crystal	symmetry	system	method	remark	result
La2RuN3	Immm	neutral La vacancy, 30-atom cell	BLYP	-	density of states within about 0.4 eV of the Fermi level 0.693 states/eV per atom
MnCo₂Ge	No. 123	neutral Ge on the Co site, 32-atom cell	DFT (PBEsol)	-	density of states within about 0.4 eV of the Fermi level 0.489 states/eV per atom; spin polarisation near the Fermi level 3.24 %; net spin moment of the cell 40.01 μB; largest spin moment on one atom 3.004 μB
Cu₄GaTe₅	No. 8	neutral Ga on the Cu site (site 1 of 4), 30-atom cell	r²SCAN+SOC	-	density of states within about 0.4 eV of the Fermi level 0.451 states/eV per atom
ZrTi2N4	Cmcm	-	optB88-vdW	-	density of states within about 0.4 eV of the Fermi level 0.096 states/eV per atom
TiNi₂Cu	No. 123	-	r²SCAN+SOC	-	density of states within about 0.4 eV of the Fermi level 0.458 states/eV per atom
Mo₈P₅	No. 6	neutral missing Mo atom (site 3 of 8), 26-atom cell	SG4	-	density of states within about 0.4 eV of the Fermi level 0.623 states/eV per atom
Ba3LaRu2O9	P63/mmc	Rh substituting for Ru, 1 in 4	DFT (PBEsol)	-	density of states within about 0.4 eV of the Fermi level 0.367 states/eV per atom; spin polarisation near the Fermi level -31.98 %; net spin moment of the cell 4.99 μB; largest spin moment on one atom 0.930 μB
Pt₃Al	No. 140	-	DFT (r2SCAN)	-	density of states within about 0.4 eV of the Fermi level 0.482 states/eV per atom
CaNi2In2	I4/mmm	neutral Ca-on-In antisite, 25-atom cell	DFT (PBEsol)	-	density of states within about 0.4 eV of the Fermi level 0.611 states/eV per atom
LaPdGa₂Al₄	No. 123	-	DFT (r2SCAN)	-	density of states within about 0.4 eV of the Fermi level 0.220 states/eV per atom
MgHfFe4	F-43m	neutral Hf-on-Mg antisite, 24-atom cell	DFT (PBEsol)	-	density of states within about 0.4 eV of the Fermi level 0.836 states/eV per atom; spin polarisation near the Fermi level 3.75 %; net spin moment of the cell 22.74 μB; largest spin moment on one atom 1.627 μB
ordered Ca₀.₅Sr₀.₅Cd	No. 160	-	DFT (PBEsol)	doubtful	density of states within about 0.4 eV of the Fermi level 0.776 states/eV per atom
MgYIn	P31m	-	DFT (r2SCAN)	-	density of states within about 0.4 eV of the Fermi level 0.276 states/eV per atom
Fe2NiB2	P4/mbm	Al substituting for Fe, 1 in 16	DFT (r2SCAN)	-	density of states within about 0.4 eV of the Fermi level 0.501 states/eV per atom; spin polarisation near the Fermi level -29.81 %; net spin moment of the cell 34.48 μB; largest spin moment on one atom 2.303 μB
HfAuAl	No. 194	neutral Au self-interstitial, 36-atom cell	DFT (r2SCAN)	-	density of states within about 0.4 eV of the Fermi level 0.516 states/eV per atom
Ti₄MnAu₃	No. 123	Zr on the Ti site (13-fold site), 6.25% Zr	DFT (PBEsol)	-	density of states within about 0.4 eV of the Fermi level 0.961 states/eV per atom; spin polarisation near the Fermi level 0.91 %; largest spin moment on one atom 0.525 μB
NbW₄S₁₀	No. 8	neutral missing S atom (site 6 of 10), 30-atom cell	r²SCAN+D3(BJ)	-	density of states within about 0.4 eV of the Fermi level 0.242 states/eV per atom
Y₂RuNi₃P₄	No. 115	Sb on the P site (site 2 of 3), 1 in 16	vdW-DF-cx	-	density of states within about 0.4 eV of the Fermi level 0.461 states/eV per atom
Cu3Au-type NbIr₃	-	Mg on the Ir site, 8.33% Mg	DFT (r2SCAN)	-	density of states within about 0.4 eV of the Fermi level 0.447 states/eV per atom
Ti₂PdAl₈	No. 123	Hf on the Ti site, 1 in 8	DFT (PBEsol)	-	density of states within about 0.4 eV of the Fermi level 0.484 states/eV per atom
AuCu₃	No. 194	Ni on the Cu site, 1 in 18	BEEF-vdW	-	density of states within about 0.4 eV of the Fermi level 0.340 states/eV per atom
BaAg₂BSe₄	No. 121	-	r²SCAN+rVV10	-	density of states within about 0.4 eV of the Fermi level 0.328 states/eV per atom
MgLa3Al2	P4/mmm	Ni substituting for Al, 1 in 8	HISS	-	density of states within about 0.4 eV of the Fermi level 0.553 states/eV per atom
cubic PdSe₂	-	Zn on the Pd site, 1 in 8	hybrid DFT (HSE06)	-	density of states within about 0.4 eV of the Fermi level 0.421 states/eV per atom
Ta9Re2Si16	P1	close pair	hybrid DFT (HSE06)	-	density of states within about 0.4 eV of the Fermi level 0.272 states/eV per atom
rock-salt YbAs	-	Y on the Yb site, 1 in 16	DFT (PBEsol)	-	density of states within about 0.4 eV of the Fermi level 4.950 states/eV per atom
Pd2Ag5	P-1	neutral Ag vacancy (next to 8 Ag and 4 Pd), 28-atom cell	DFT (r2SCAN)	-	density of states within about 0.4 eV of the Fermi level 0.270 states/eV per atom
ScNi₂Sb	No. 225	Si on the Sb site, 1 in 8	revTPSS	-	density of states within about 0.4 eV of the Fermi level 0.483 states/eV per atom
Ba2SrAg2	P4/mbm	neutral Sr-on-Ag antisite, 30-atom cell	DFT (PBEsol)	-	density of states within about 0.4 eV of the Fermi level 0.879 states/eV per atom
CoPtNi3Al3	P4mm	-	r²SCAN+rVV10	-	density of states within about 0.4 eV of the Fermi level 0.655 states/eV per atom
TiVGe	No. 129	Sn on the Ge site, 1 in 8	r²SCAN+SOC	-	density of states within about 0.4 eV of the Fermi level 0.592 states/eV per atom
LiSr₃Ru₂O₉	No. 147	neutral missing Ru atom, 45-atom cell	DFT (PBEsol)	-	density of states within about 0.4 eV of the Fermi level 0.526 states/eV per atom